According to B3LYP, tetragonal Pd3As (#82) has an energy of formation of -0.37 eV per atom.

At the DFT-r2SCAN level, hexagonal Ti3GeN2 (#194) shows an energy of formation of -1.50 eV per atom.

At the r²SCAN+rVV10 level, Ca2AgGaTe4 (P21/m) shows an energy of formation of -1.00 eV per atom.

According to DFT-r2SCAN, V3Pd22In7 (Cmmm) has an energy of formation of -0.45 eV per atom.

According to DFT-r2SCAN, triclinic Bi16AuZr15O56 (#1) has an energy of formation of -2.46 eV per atom.

At the DFT-r2SCAN level, SrMgNi4 (F-43m) shows an energy of formation of 0.02 eV per atom.

At the DFT-r2SCAN level, monoclinic RbCu2PaS4 (#12) shows an energy of formation of -1.31 eV per atom.

According to DFT-r2SCAN, WRh (Pnma) has an energy of formation of -0.06 eV per atom.

According to DFT-r2SCAN, tetragonal Mn2Rh2Sb (#115) has an energy of formation of -0.40 eV per atom.

At the DFT-r2SCAN level, monoclinic BaSc2O4 (#15) shows an energy of formation of -3.60 eV per atom.

At the PBE0 level, tetragonal ZnZr(PO4)2 (#119) shows an energy of formation of -2.57 eV per atom.

At the DFT-r2SCAN level, tetragonal Na2MgAl2SiO4(PO4)2 (#142) shows an energy of formation of -2.83 eV per atom.

According to DFT-PBEsol, LuCoAl (Pnma) has an energy of formation of -0.46 eV per atom.

According to DFT-r2SCAN, TaPt3 (Pm-3m) has an energy of formation of -0.57 eV per atom.

According to DFT-r2SCAN, tetragonal TiVC2 (#141) has an energy of formation of -0.76 eV per atom.

According to r²SCAN+rVV10, monoclinic Bi15Te22 (#8) has an energy of formation of -0.20 eV per atom.

At the r²SCAN+rVV10 level, trigonal Li2Hf4Te9 (#150) shows an energy of formation of -0.98 eV per atom.

According to DFT-r2SCAN, orthorhombic LuTi5Pt5AuGe6 (#25) has an energy of formation of -0.91 eV per atom.

At the DFT-r2SCAN level, orthorhombic Ac3GeSe2 (#71) shows an energy of formation of -1.85 eV per atom.

At the DFT (LDA) level, rhombohedral Ba2Co7As24 (#148) shows an energy of formation of -0.41 eV per atom.

At the DFT-r2SCAN level, MnFe3Co2Si2 (R3m) shows an energy of formation of -0.31 eV per atom.

According to DFT-r2SCAN, ScRh6SiAs3 (P-6m2) has an energy of formation of -0.81 eV per atom.

At the r²SCAN+rVV10 level, rhombohedral In2BiTe (#166) shows an energy of formation of -0.19 eV per atom.

At the DFT-HSE06 level, triclinic Nb11Mo6ReO48 (#1) shows an energy of formation of -2.36 eV per atom.

At the r²SCAN+rVV10 level, monoclinic MoHg8P15 (#8) shows an energy of formation of 0.10 eV per atom.

According to DFT-r2SCAN, rhombohedral ScAlO3 (#161) has an energy of formation of -3.53 eV per atom.

According to revTPSS, tetragonal BaPdPtGe2 (#119) has an energy of formation of -0.69 eV per atom.

At the DFT-r2SCAN level, BaSrBiScO6 (R3) shows an energy of formation of -2.66 eV per atom.

According to DFT-r2SCAN, orthorhombic Zr3CCl8 (#69) has an energy of formation of -1.78 eV per atom.

According to DFT-r2SCAN, ZnNi4O6 (Cmcm) has an energy of formation of -1.16 eV per atom.

At the r²SCAN+rVV10 level, Mg7Zn8AlOF31 (Cmm2) shows an energy of formation of -3.22 eV per atom.

According to DFT-r2SCAN, hexagonal Zr3SnN2 (#194) has an energy of formation of -1.46 eV per atom.